Computed values

* Ca2Rh3Zn [R-3m]: PET-MAD-S 1.6 (machine-learned potential) B0 118 GPa